Calculated properties

| formula | theory | remark | result |
|---|---|---|---|
| amorphous Ge47S30Te23 | r2SCAN+rVV10 | a learned potential made the glass | mass density ρm 4.47 g/cm³ |
| amorphous Al0.79Zr0.21O1.07N0.36 | r2SCAN+rVV10 | a learned potential made the glass | mass density ρm 3.82 g/cm³ |
| amorphous B2O3-doped SiO2 (13 mol% B2O3) | r2SCAN+rVV10 | a learned potential made the glass | dens. 2.151 g/cm³; E-modulus 50.506 GPa; cation coordination number (mean) 3.756; mean bond length 1.575 Å; energy of formation ΔEf -2.872 eV/atom |
| amorphous HfO2-Ta2O5-WO3 (22.7 mol% Ta2O5 and 19.6 mol% WO3, balance HfO2) | r2SCAN+rVV10 | a learned potential made the glass | dens. 7.814 g/cm³; E-modulus 91.228 GPa; cation coordination number (mean) 5.905; mean bond length 2.015 Å; energy of formation ΔEf -3.147 eV/atom |
| amorphous Se92P8 | r2SCAN+rVV10 | a learned potential made the glass | mass density ρm 4.05 g/cm³ |
| amorphous Ta82La18 oxide | r2SCAN+rVV10 | a learned potential made the glass | dens. 7.446 g/cm³; E-modulus 83.687 GPa; cation coordination number (mean) 6.006; mean bond length 2.084 Å; energy of formation ΔEf -3.173 eV/atom |
| amorphous Te40Ge34Se26 | r2SCAN+rVV10 | a learned potential made the glass | mass density ρm 4.96 g/cm³ |
| amorphous Fe71Ni16B13 | r2SCAN | a learned potential made the glass | mass density ρm 7.65 g/cm³ |
| amorphous S64Ge36 | r2SCAN+rVV10 | a learned potential made the glass | dens. 2.876 g/cm³; E-modulus 19.978 GPa; CN_avg 2.693; mean bond length 2.244 Å; energy of formation ΔEf -0.277 eV/atom |
| amorphous Sb0.4Se0.6 | r2SCAN+rVV10 | a learned potential made the glass | dens. 5.209 g/cm³; E-modulus 18.212 GPa; CN_avg 2.543; mean bond length 2.641 Å; energy of formation ΔEf -0.195 eV/atom |
| amorphous SnO2-Ga2O3-ZnO (27.3 mol% ZnO and 13.6 mol% Ga2O3, balance SnO2) | r2SCAN+rVV10 | a learned potential made the glass | dens. 6.163 g/cm³; E-modulus 122.949 GPa; cation coordination number (mean) 5.226; mean bond length 2.022 Å; energy of formation ΔEf -1.775 eV/atom |
| amorphous Se59Ge36In5 | r2SCAN+rVV10 | a learned potential made the glass | mass density ρm 4.63 g/cm³ |
| amorphous Si0.5Al0.26Y0.24O1.05N0.47 | a learned potential | - | dens. 3.454 g/cm³; total atomic number density 79.641 atoms/nm³; mean coordination number (CN) of cations 4.673 |
| amorphous Sn0.7Zn0.3O1.7 | r2SCAN+rVV10 | a learned potential made the glass | mass density ρm 6.37 g/cm³ |
| amorphous SnO2-Ga2O3-WO3 (15.6 mol% Ga2O3 and 11.6 mol% WO3, balance SnO2) | r2SCAN+rVV10 | a learned potential made the glass | mass density ρm 6.30 g/cm³ |
| amorphous Se50Te21As19Ge10 | r2SCAN+rVV10 | a learned potential made the glass | dens. 4.632 g/cm³; E-modulus 16.228 GPa; CN_avg 2.420; mean bond length 2.480 Å; energy of formation ΔEf -0.039 eV/atom |